tetragonal BaZrIr (P4/nmm, #129) / r2SCAN / Vzz at the Ir nucleus: 1.76 ×10²¹ V/m² / asymmetry parameter η of the Ir EFG tensor: 0.00 / unsigned quadrupole coupling constant (QCC) of Ir: 34.7 MHz / highest nuclear quadrupole resonance frequency of iridium: 17.3 MHz
body-centered cubic Ag3PO4, geometry: r2SCAN / G0W0 from r2SCAN, plus r2SCAN's shift by spin-orbit coupling / calculated minimum direct band gap: 2.52 eV
S0.62Sb0.38 glass / r2SCAN+rVV10 (remark: this method failed its lab check; its conductivities tend to be low) / AF thermal conductivity at 100 K: 0.150 W/(m K) / AF thermal conductivity at 150 K: 0.170 W/(m K) / AF thermal conductivity at 200 K: 0.180 W/(m K) / AF thermal conductivity at 250 K: 0.186 W/(m K) / AF thermal conductivity at 400 K: 0.194 W/(m K) / AF thermal conductivity at 500 K: 0.195 W/(m K)
MgVRhIr (P4mm) / r2SCAN / unsigned quadrupole coupling constant (QCC) of Ir: 297 MHz / highest nuclear quadrupole resonance frequency of iridium: 148 MHz
orthorhombic Ag2GeTeS2 (Imm2, #44), S-on-Ge antisite defect (SGe) / HSE06 / ε(0/1−) − Ev: 0.70 eV / Ec − ε(0/1−): 0.29 eV
monoclinic Tl2ZnNp3O12 (C2/m, #12) / HSE06 / largest magnitude of the magnetisation integrated over one Np-centred atomic sphere: 0.97 μ_B
O-Si glass (33.3 at.% Si, balance O), substitutional I impurity at the O site (IO), average over defect sites, Fermi energy at Ev, elemental references crystalline I2 and isolated O2 molecules / r2SCAN (remark: the same calculation in HSE06 failed its lab check; a learned potential made the glass) / formation energy in charge state +1: 2.58 eV
orthorhombic SmCo2In (Pmma, #51) / r2SCAN / formation enthalpy: -0.27 eV per atom
tetragonal Hf2IrCu (P4/mmm, #123) / r2SCAN / Vzz at the Hf nucleus: -16.6 ×10²¹ V/m² / asymmetry parameter η of the Hf EFG tensor: 0.75 / unsigned quadrupole coupling constant (QCC) of Hf: 1354 MHz / highest nuclear quadrupole resonance frequency of hafnium: 273 MHz / Vzz at the Ir nucleus: 17.6 ×10²¹ V/m² / asymmetry parameter η of the Ir EFG tensor: 0.00
monoclinic ordered Ga0.25Al0.75N (Cm, #8) / r2SCAN (remark: signs depend on the cell's orientation) / electronic contribution to the electro-optic coefficient r51: 0.03 pm/V / electronic contribution to the electro-optic coefficient r11: 0.27 pm/V / electronic contribution to the electro-optic coefficient r13: 0.03 pm/V / electronic contribution to the electro-optic coefficient r21: 0.02 pm/V / electronic contribution to the electro-optic coefficient r33: 0.04 pm/V / electronic contribution to the electro-optic coefficient r62: 0.02 pm/V
Sr2InTaO6 (P21/c), Sr vacancy / r2SCAN with HSE06 band edges / ε(2+/1+) − Ev: 0.67 eV
trigonal V4Cr2Mn3 (P-3m1, #164) / r2SCAN + SOC / magnetocrystalline anisotropy coefficient: -0.036 MJ/m³ / magnetic anisotropy energy (MAE): -0.0029 meV per magnetic atom